Simulation summary

| Compound | Symmetry | System | Functional | Remark | Result |
|---|---|---|---|---|---|
| gallium monoselenide (GaSe) | No. 12 | - | r2SCAN+rVV10 | - | E_exf 15.1 meV Å⁻²; layer exfoliation energy (ΔE_exf) 53 meV atom⁻¹; ionisation energy of the monolayer 5.79 eV; χ (monolayer) 3.42 eV |
| Cd1 S2 Zn1 | No. 26 | (110) surface plane, terminated by Cd1 S2 Zn1 over Cd1 S2 Zn1, from the bulk band edges | HSE06 hybrid DFT | - | electron affinity χ 4.04 eV |
| bixbyite In2O3 | Ia-3 | Mg on In's site next to Si on In's site | HSE06 hybrid DFT | the host may rearrange around Mg_In–Si_In(+2) | charge-state transition level (2+/1+) referenced to the VBM 0.51 eV; charge-state transition level (2+/1+) under the CBM 2.09 eV |
| Ga1 O6 Sr2 W1 | No. 14 | (10-2) surface plane, terminated by half a plane of Ga over O, from the bulk band edges | HSE06 hybrid DFT | - | electron affinity χ 2.36 eV |
| Ga4 O8 Sn1 | No. 12 | (20-1) surface plane, terminated by O over Ga, from the bulk band edges | r2SCAN meta-GGA | - | electron affinity χ 6.07 eV |
| Cd1 Mg2 Se3 | No. 9 | Cd/Mg site exchange, charge: 0 | r2SCAN+rVV10 | - | energy cost of swapping two nearby atoms 0.01 eV |
| Ge2 Mn1 Rh1 Sr1 | No. 119 | (103) surface plane, terminated by Rh over Ge and, on the other side, terminated by Mn over Ge | r2SCAN meta-GGA | - | averaged surface energy E_surf 1.00 J m⁻²; mean surface stress (fxx + fyy)/2 (tension positive) 0.1 N/m |
| K2NiF4-type Ba2ZrO4 | - | (001) surface plane, terminated by O over Ba, from the bulk band edges | HSE06 hybrid DFT | - | electron affinity χ 0.00 eV |
| Co1 Cr1 Fe1 Ge1 | No. 44 | (101) surface plane, terminated by Cr over Co and, on the other side, terminated by Fe over Ge | r2SCAN meta-GGA | - | averaged surface energy E_surf 2.01 J m⁻²; mean surface stress (fxx + fyy)/2 (tension positive) 1.3 N/m |
| Li2CN2 | I4/mmm | N vacancy | DD-RSH-CAM | - | charge-state transition level (1+/0) referenced to the VBM 5.32 eV; charge-state transition level (1+/0) under the CBM 1.58 eV; charge-state transition level (0/1-) referenced to the VBM 6.25 eV; charge-state transition level (0/1-) under the CBM 0.65 eV |
| KYb(BH4)4 | C2/c | (110) surface, ending in half a plane of K over 4 H, from the bulk band edges | r2SCAN meta-GGA | - | ionisation energy 7.28 eV |
| Ge2 La6 P1 S3 | No. 12 | neutral missing sulfur atom, S-rich chemical potentials, position 4i, (x, y, z) = (0.33, 0, 0.17) | r2SCAN+rVV10 | - | unrelaxed defect formation energy 5.38 eV |